Computed values

At the r2SCAN level, MoRhP (P-62m, hexagonal) shows a density of 9.36 g/cm³, an energy above competing phases of 37 meV/atom, a cohesive energy of 5.44 eV/atom and a states at Fermi level of 0.37 per eV per atom.
At the r2SCAN+U level, Li4Ni3Fe4O11 (P1, triclinic) shows a density of 5.07 g/cm³ and an energy above competing phases of 10 meV/atom.
At the HSE06 level, LiBi2SbO6 (C2/c, monoclinic) shows a theoretical least direct gap of 4.43 eV, a density of 8.07 g/cm³ and an energy above competing phases of 30 meV/atom.
According to r2SCAN+rVV10, Ta4PdS2 (I4/mmm, tetragonal) has a magnetic moment of 0.0 μB per atom.
At the r2SCAN+rVV10 level, LiH2PO4·H2O (P1, triclinic) shows a theoretical band gap of 5.7 eV.
According to r2SCANh, BC2N (Pmmn, orthorhombic) has a magnetic moment of 0.0 μB per atom.
According to r2SCAN+rVV10, EuH2P2O5 (Amm2) (remark: the magnetic order is undecided) has a magnetic moment of 0.7 μB per atom.
According to r2SCAN, KPb2 (P6_3/mmc, hexagonal) has a density of 7.12 g/cm³, an energy above competing phases of 13 meV/atom, a cohesive energy of 2.43 eV/atom and a states at Fermi level of 0.39 per eV per atom.
According to r2SCAN, KInI4 (I222) has a volume of 49 Å³ per atom.
At the r2SCAN level, ZrTaNi2Be2 (P-62m, hexagonal) shows a formation energy of -0.3 eV per atom.
According to PBE, Rb2SnAs2 (Ibam, orthorhombic) has a magnetic moment of 0.0 μB per atom.
Experimentally, BiVO4 (pucherite, Pbcn) has a density of 6.57 g/cm³. According to PBE, BiVO4 (Cmc2_1, orthorhombic) has a density of 6.73 g/cm³, an energy above competing phases of 126 meV/atom and a cohesive energy of 5.25 eV/atom.
According to r2SCAN+rVV10, KPt3Br7 (R3, rhombohedral) has a formation energy of -0.5 eV per atom.
At the r2SCAN level, EuMg3SiN4 (I4_1/a, tetragonal) shows a shear modulus of 78 GPa and a Young's modulus of 195 GPa.
According to r2SCAN, MnPd2Zn (P4/mmm, tetragonal) has a largest atomic moment of 4.12 μB, a magnetisation of 0.00 T, a size of the spin polarisation at Fermi level of 0.0 % and a lead of parallel spins over the best other order of -180 meV per magnetic atom.
At the r2SCAN level, CaRh6As4 (R-3m, rhombohedral) shows a formation energy of -0.5 eV per atom.
At the PBE level, CsSm2CuSe4 (Cmcm, orthorhombic) shows a density of 5.85 g/cm³ and an energy above competing phases of -9 meV/atom.
According to r2SCAN+rVV10, Cs3Sr2CaBi3 (Pmmn, orthorhombic) has a magnetic moment of 0.0 μB per atom.
According to PBE, NaFe2As2 (I4/mmm, tetragonal) has a magnetic moment of 0.0 μB per atom.
According to HSE06, half-Heusler TiPtSn (F-43m, cubic) has a theoretical least direct gap of 2.18 eV.
According to r2SCAN, NbMnNi2 (Fm-3m, cubic) has a largest atomic moment of 3.87 μB, a magnetisation of 1.15 T, a size of the spin polarisation at Fermi level of 42 % and a lead of parallel spins over the best other order of 4.8 meV per magnetic atom.
At the HSE06 level, Rb4N5S2(N3) (Pmm2, orthorhombic) shows a theoretical band gap of 3.0 eV.
At the HSE06 level, Ca2NBr (R-3m, rhombohedral) shows a theoretical band gap of 3.5 eV.
According to r2SCAN, YbScAs (P-62m, hexagonal) has a volume of 22 Å³ per atom.